## Sc2Rh3Ge5 (space group C2/c)
r²SCAN results
Δω = ω(compressed) − ω_0 of the highest Raman-active mode at 1% linear compression: 17.8 1/cm

## LaZnGa (space group P63/mmc)
r²SCAN results
bulk modulus: 66 GPa